{"compound": "single-layer MoS2 with an amorphous HfO2 overlayer", "system": "O atom (bonded to 2 Hf at 1.92 to 1.96 Å with an angle of 137°; 4.7 Å from the defect's centre; 6.5 Å into the amorphous HfO2 from the other interface) at an O vacancy (charge 0; 5.1 Å into the amorphous HfO2 from the interface) in a stack", "method": "HSE06 on HSE06+D3(BJ) geometries", "remark": "one small model of the interface", "intrinsic-atomic-orbital (IAO) charge of O (ground state) [e]": -0.72}
{"compound": "atomistic model 4 of SiO2 on the basal planes of 4H-SiC", "system": "O atom (bonded to 2 Si at 1.64 to 1.66 Å with an angle of 129°; 4.9 Å from the defect's centre; 1.0 Å into the amorphous SiO2 from the interface at the Si face (0001) of 4H-SiC) at a regular C-C bond with added 2 H (charge 0; 0.6 Å into the 4H-SiC from the interface at the Si face (0001) of 4H-SiC) in a stack", "method": "HSE06", "remark": "one small model of the interface; the named bond stays whole, and another breaks", "intrinsic-atomic-orbital (IAO) charge of O (ground state) [e]": -0.90}
{"compound": "amorphous InGaZn4O7 with an amorphous HfO2 overlayer", "system": "O atom (bonded to 1 H at 0.99 Å and 3 Hf at 2.14 to 2.40 Å; bonded to the added H; 2.6 Å into the amorphous HfO2 from the interface) at interstitial H (charge +1; 1.8 Å into the amorphous HfO2 from the interface) in a stack", "method": "HSE06", "remark": "one small model of the interface", "intrinsic-atomic-orbital (IAO) charge of O (ground state) [e]": -0.77}
{"compound": "amorphous HfO2 on amorphous InGa3Zn2O8", "system": "O atom (bonded to 2 Ga at 1.89 to 1.96 Å, 1 In at 2.14 Å and 1 Zn at 2.22 Å; 3.6 Å from the defect's centre; 2.6 Å into the amorphous InGa3Zn2O8 from the interface) at an O vacancy with 2 N in place of 2 O beside it (charge +6; 0.5 Å into the amorphous InGa3Zn2O8 from the interface) in a stack", "method": "HSE06", "remark": "one small model of the interface; includes a wider rearrangement of the stack; an unsure alignment; atoms move off their sites; the defect has rebonded away from its first site", "intrinsic-atomic-orbital (IAO) charge of O (ground state) [e]": -0.84}
{"compound": "Al2SiO5 on GaN(0001)", "system": "added O atom (bonded to 3 Ga at 1.90 to 1.92 Å; 1.2 Å into the GaN from the interface at the N face (000-1) of GaN) at an N dangling bond (backed by three Ga) with O in place of the N (charge 0; 1.2 Å into the GaN from the interface at the N face (000-1) of GaN) in a stack", "method": "HSE06", "remark": "one small model of the interface", "intrinsic-atomic-orbital (IAO) charge of O (ground state) [e]": -0.74}
{"compound": "SiO2 on the (001) surface of relaxed Si0.75Ge0.25", "system": "O atom (bonded to 2 Si at 1.63 to 1.67 Å with an angle of 116°; 3.1 Å from the defect's centre; 0.4 Å into the amorphous SiO2 from the interface) at a Ge dangling bond (backed by two Si and one Ge) (charge +1; 1.8 Å into the Si0.75Ge0.25 from the interface) in a stack", "method": "HSE06", "remark": "one small model of the interface; the alloy is an ordered stand-in", "intrinsic-atomic-orbital (IAO) charge of O (ground state) [e]": -0.89}
{"compound": "SiO2 on polar GaN surfaces", "system": "O atom (bonded to 1 H at 0.97 Å, 1 Si at 1.69 Å and 1 Ga at 1.95 Å; bonded to the added H; 2.9 Å into the amorphous SiO2 from the interface at the N face (000-1) of GaN) at interstitial H (charge +1; 3.4 Å into the amorphous SiO2 from the interface at the N face (000-1) of GaN) in a stack", "method": "HSE06", "remark": "one small model of the interface", "intrinsic-atomic-orbital (IAO) charge of O (ground state) [e]": -0.73}
{"compound": "Al0.25Ga0.75N(0001) with an overlayer of Al2O3", "system": "O atom (bonded to 2 Al at 1.82 to 1.86 Å and 1 Ga at 2.06 Å; 2.8 Å from the defect's centre; 0.8 Å into the amorphous Al2O3 from the interface at the Ga face (0001) of Al0.25Ga0.75N) at an N vacancy with added F (charge 0; 0.6 Å into the Al0.25Ga0.75N from the interface at the Ga face (0001) of Al0.25Ga0.75N) in a stack", "method": "HSE06", "remark": "one small model of the interface; the glass has partly ordered", "intrinsic-atomic-orbital (IAO) charge of O (ground state) [e]": -0.85}
{"compound": "nitrided SiO2/Si(001)", "system": "O atom (bonded to 2 Si at 1.61 to 1.65 Å with an angle of 148°; 1.9 Å from the defect's centre; 0.3 Å into the amorphous SiO2 from the interface) at a regular Si-Si bond with added H and OH (charge 0; 1.0 Å into the Si from the interface) in a stack", "method": "HSE06", "remark": "one small model of the interface", "intrinsic-atomic-orbital (IAO) charge of O (ground state) [e]": -0.91}
{"compound": "amorphous InGaZnO4 with an amorphous Al2O3 overlayer", "system": "O atom (bonded to 3 Al at 1.77 to 1.83 Å; 2.3 Å from the defect's centre; 4.7 Å into the amorphous Al2O3 from the interface) at an O vacancy (charge 0; 4.3 Å into the amorphous Al2O3 from the interface) in a stack", "method": "HSE06", "remark": "one small model of the interface", "intrinsic-atomic-orbital (IAO) charge of O (ground state) [e]": -0.91}